Computed values

Formula & Case & Functional & Remark & Result \\
\hline
initially bare amorphous InGaZnO4, then with 7.7 HCl per nm² added & recoil ejection of GaCl from the surface, kick along the outward normal to the group GaCl as a whole with ligands that it shared with its neighbours, which has 3 Ga-O, 1 Ga-Cl and 1 Cl-Zn bonds to the surface and whose Ga lies 4.11 Å below the highest atom, 1.16 nm² cell at 0 K, one trajectory after a recoil of 12.54 eV & r2SCAN molecular dynamics & may be off, as the trajectory didn't conserve energy well; a learned potential made the glass & ΔPE at 11.8 fs 1.65 eV; ΔPE at 23.8 fs 2.97 eV; ΔPE at 37.3 fs 4.25 eV; ΔPE at 50.8 fs 4.28 eV; ΔPE at 68.8 fs 4.99 eV; ΔPE at 87.68 fs 4.94 eV \\
Si(110), with one H on each top Si atom, then modified (added HF: 3.2 per nm²) & recoil ejection of SiH2F from the surface, kick along the outward normal to the group SiH2F as a whole, which has 1 Si-Si bond to the surface and whose Si lies 0.95 Å below the highest atom, 1.25 nm² cell at 0 K, one trajectory after a recoil of 5.3 eV & r2SCAN molecular dynamics & - & ΔPE at 11.8 fs 0.61 eV; ΔPE at 23.8 fs 1.33 eV; ΔPE at 38.8 fs 1.91 eV; ΔPE at 55.3 fs 2.45 eV; ΔPE at 77.8 fs 3.26 eV; ΔPE at 109.3 fs 4.04 eV \\
(0001) surface of β-Si3N4 bearing 6.0 F and 6.0 NH per nm² & one impact of a neutral 50 eV Ar atom, incident along the normal, on a line that passes 0.15 Å from H 0.7 Å above the top and 0.52 Å from N 0.2 Å below the top, slab at 0 K, depths below the host's highest atom, negative above it & r2SCAN molecular dynamics & one trajectory, not a mean & ΔPE at 24.1 fs 17.47 eV; ΔPE at 31.7 fs 21.66 eV; ΔPE at 76.2 fs 31.71 eV; ΔPE at 139 fs 23.61 eV; ΔPE at 185.4 fs 16.87 eV; ΔPE at 212.6 fs 15.13 eV \\
rearranged amorphous SiO2 with F & one impact of a neutral 15 eV Ar atom, incident along the normal, aimed at a point 0.1 Å from the highest atom, which is F, on a line that passes 0.10 Å from F 0.8 Å above the top and 1.02 Å from Si 0.4 Å below the top, slab at 0 K, depths below the host's highest atom, negative above it & r2SCAN molecular dynamics & the total energy wasn't well conserved; one trajectory, not a mean; a learned potential made the glass & ΔPE at 111.8 fs 9.13 eV; ΔPE at 153.2 fs 9.02 eV; ΔPE at 279.1 fs 8.01 eV; ΔPE at 405.1 fs 6.95 eV; ΔPE at 573.1 fs 5.76 eV; ΔPE at 699.1 fs 5.22 eV \\
Cl-modified Al(110) (4.4 Cl nm⁻² added to the bare surface) & recoil ejection of AlCl from the surface, kick along the outward normal to the group fragment of 1 Al and 1 Cl as a whole with ligands that it shared with its neighbours, which has 7 Al-Al, 1 Al-Cl and 1 Cl-Al bonds to the surface and whose Al lies 2.12 Å below the highest atom, 0.90 nm² cell at 0 K, one trajectory after a recoil of 3.208 eV & r2SCAN molecular dynamics & - & ΔPE at 17.05 fs 0.65 eV; ΔPE at 40.2 fs 1.02 eV; ΔPE at 64.8 fs 1.51 eV; ΔPE at 89.43 fs 1.62 eV; ΔPE at 116.7 fs 1.81 eV; ΔPE at 147.87 fs 2.08 eV \\
aminated monoclinic HfO2(001), with 3.8 bridging NH2 and 3.8 bridging OH per nm², then modified (NH2 replaced by Cl: 0.9 per nm²) & recoil ejection of HfCl from the surface, kick along the outward normal to the group HfCl as a whole, which has 5 Hf-O bonds to the surface and whose Hf lies 2.54 Å below the highest atom, 1.06 nm² cell at 0 K, one trajectory after a recoil of 17.14 eV & r2SCAN molecular dynamics & may be off, as the trajectory didn't conserve energy well & ΔPE at 119.8 fs 9.92 eV; ΔPE at 142.3 fs 10.50 eV; ΔPE at 167.8 fs 10.90 eV; ΔPE at 194.8 fs 11.11 eV; ΔPE at 221.8 fs 11.62 eV; ΔPE at 251.8 fs 11.92 eV \\
monolayer of WSe2 & recoil ejection of Se from the surface, kick 50° from the outward normal at a random open azimuth to the Se atom, which has 3 Se-W bonds to the surface and is outermost, 1.51 nm² cell at 0 K, one trajectory after a recoil of 7.022 eV & r2SCAN molecular dynamics & - & ΔPE at 21.75 fs 2.37 eV; ΔPE at 52.2 fs 5.23 eV; ΔPE at 91.16 fs 5.85 eV; ΔPE at 127.16 fs 6.04 eV; ΔPE at 175.16 fs 5.96 eV; ΔPE at 217.16 fs 5.74 eV \\
N-modified Cu(110) (11.2 N nm⁻² added to the bare surface) & recoil ejection of N from the surface, kick along the outward normal to the N atom, which has 4 N-Cu bonds to the surface and is outermost, 0.72 nm² cell at 0 K, one trajectory after a recoil of 6.331 eV & r2SCAN molecular dynamics & - & ΔPE at 82.36 fs 5.53 eV \\
initially bare Mo(110), then modified (added F: 14.3 per nm²) & recoil ejection of F from the surface, kick along the outward normal to the F atom, which has 2 F-Mo bonds to the surface and is outermost, 0.84 nm² cell at 0 K, one trajectory after a recoil of 5.598 eV & r2SCAN molecular dynamics & - & ΔPE at 7.41 fs 1.18 eV; ΔPE at 16.27 fs 2.75 eV; ΔPE at 25.51 fs 3.72 eV; ΔPE at 39.66 fs 4.35 eV; ΔPE at 56.27 fs 4.56 eV \\
bare InP(110) & recoil ejection of In from the surface, kick along the outward normal to the In atom, which has 3 In-P bonds to the surface and lies 0.64 Å below the highest atom, 1.47 nm² cell at 0 K, one trajectory after a recoil of 6.812 eV & r2SCAN molecular dynamics & - & ΔPE at 139.29 fs 4.20 eV; ΔPE at 168.51 fs 4.56 eV; ΔPE at 197.73 fs 5.07 eV; ΔPE at 235.29 fs 5.23 eV \\
bare W(100) & one impact of a neutral 15 eV He atom, incident along the normal, on a line that passes 1.18 Å from W at the top and 1.37 Å from W 1.5 Å below the top, slab at 0 K, depths below the host's highest atom, negative above it & r2SCAN molecular dynamics & one trajectory, not a mean & ΔPE at 436.4 fs 10.23 eV \\
initially bare cubic TaN(100), then modified (N replaced by O: 1.3 per nm²) & recoil ejection of O from the surface, kick along the outward normal to the O atom, which has 1 O-Ta bond to the surface and is outermost, 0.77 nm² cell at 0 K, one trajectory after a recoil of 9.049 eV & r2SCAN molecular dynamics & - & ΔPE at 5.51 fs 3.10 eV; ΔPE at 12.94 fs 6.09 eV; ΔPE at 23.48 fs 7.42 eV; ΔPE at 35.14 fs 8.02 eV; ΔPE at 51.83 fs 8.38 eV \\
unpassivated a-Al2O3 & one impact of a neutral 15 eV Ar atom, incident along the normal, on a line that passes 0.79 Å from O 0.6 Å below the top and 0.88 Å from Al 1.2 Å below the top, slab at 0 K, depths below the host's highest atom, negative above it & r2SCAN molecular dynamics & the total energy wasn't well conserved; one trajectory, not a mean; a learned potential made the glass & ΔPE at 1.3 fs -0.02 eV; ΔPE at 8.9 fs 0.12 eV; ΔPE at 16.7 fs 1.41 eV; ΔPE at 25.4 fs 5.00 eV; ΔPE at 34.2 fs 8.93 eV; ΔPE at 46.5 fs 6.44 eV \\
bare C54-TiSi2(001) & recoil ejection of Si from the surface, kick along the outward normal to the Si atom, which has 4 Si-Ti and 3 Si-Si bonds to the surface and is outermost, 1.57 nm² cell at 0 K, one trajectory after a recoil of 5.949 eV & r2SCAN molecular dynamics & - & ΔPE at 8.43 fs 0.43 eV; ΔPE at 17.45 fs 1.10 eV; ΔPE at 25.5 fs 1.72 eV; ΔPE at 36.18 fs 2.71 eV; ΔPE at 48.9 fs 3.71 eV; ΔPE at 64.62 fs 4.42 eV \\
bare (10-10) surface of wurtzite ZnO & recoil ejection of Zn from the surface, kick along the outward normal to the Zn atom, which has 4 Zn-O bonds to the surface and lies 0.84 Å below the highest atom, 1.34 nm² cell at 0 K, one trajectory after a recoil of 14.72 eV & r2SCAN molecular dynamics & - & ΔPE at 67.01 fs 8.35 eV; ΔPE at 79.61 fs 8.87 eV; ΔPE at 97.02 fs 10.37 eV; ΔPE at 118.01 fs 10.13 eV; ΔPE at 140.33 fs 10.35 eV; ΔPE at 161.32 fs 11.29 eV \\
monolayer of WS2 & one impact of a neutral 25 eV Ar atom, incident along the normal, on a line that passes 0.49 Å from S at the top and 1.42 Å from W 1.6 Å below the top, slab at 0 K, depths below the host's highest atom, negative above it & r2SCAN molecular dynamics & one trajectory, not a mean & ΔPE at 51.5 fs 14.53 eV; ΔPE at 70.4 fs 9.98 eV; ΔPE at 85.4 fs 12.46 eV; ΔPE at 99 fs 15.51 eV; ΔPE at 112.3 fs 15.99 eV; ΔPE at 152.8 fs 11.77 eV \\